With r2SCAN+U, we obtain for CuCoO(PO4) (space group Imma) a volumetric mass density of 4.51 g/cc, an energy relative to the most stable decomposition products of 55 meV atom⁻¹ and an electronic density of states at the Fermi level N(EF) of 0.35 per eV per atom.

With r2SCAN, we obtain for BaFeON (space group Cmce) a volumetric mass density of 5.73 g/cc, an energy relative to the most stable decomposition products of 32 meV atom⁻¹ and a cohesive energy per atom of 5.00 eV/atom.

Experimentally, MoO2 (P21/c) has a density of 6470 kg/m³ (298 K). With PBEsol, we obtain for MoO₂ (space group Pm) a volumetric mass density of 4.86 g/cc and an electronic density of states at the Fermi level N(EF) of 0.21 per eV per atom.

Calculations on Rb₂BiAuO₄ (space group P1̄) with r2SCAN yield a volumetric mass density of 6.07 g/cc, an energy relative to the most stable decomposition products of 13 meV atom⁻¹ and a cohesive energy per atom of 3.48 eV/atom.

Calculations on BeMnO2 (space group Pna21) with r2SCAN+U yield a volumetric mass density of 4.17 g/cc and an energy relative to the most stable decomposition products of 49 meV atom⁻¹.

With r2SCAN, we obtain for GdMgSn (space group I4/mmm) a volumetric mass density of 6.38 g/cc, an energy relative to the most stable decomposition products of -61 meV atom⁻¹, a cohesive energy per atom of 3.65 eV/atom and an electronic density of states at the Fermi level N(EF) of 0.33 per eV per atom.

With r2SCAN, we obtain for Pb2Cu5O8 (space group Imm2) a volumetric mass density of 6.93 g/cc, an energy relative to the most stable decomposition products of 61 meV atom⁻¹ and a cohesive energy per atom of 4.00 eV/atom.

With r2SCAN, we obtain for SrSn₃ (space group R3̄m) a volumetric mass density of 6.20 g/cc, an energy relative to the most stable decomposition products of 54 meV atom⁻¹, a cohesive energy per atom of 3.28 eV/atom and an electronic density of states at the Fermi level N(EF) of 0.41 per eV per atom.

Calculations on CrSbTe (space group Pca2₁) with r2SCAN+rVV10 yield a volumetric mass density of 6.85 g/cc and a cohesive energy per atom of 3.29 eV/atom.

With r2SCAN+D4, we obtain for SbCl₃·H₂O (space group P2₁/m) a volumetric mass density of 2.93 g/cc.

With PBEsol, we obtain for Ca₂MgCu₃ (space group P6₃/mmc) a volumetric mass density of 4.35 g/cc and an electronic density of states at the Fermi level N(EF) of 0.65 per eV per atom.

With r2SCAN, we obtain for HfTiH6 (space group Pmna) a volumetric mass density of 7.64 g/cc, an energy relative to the most stable decomposition products of 131 meV atom⁻¹, a cohesive energy per atom of 3.41 eV/atom and an electronic density of states at the Fermi level N(EF) of 0.26 per eV per atom.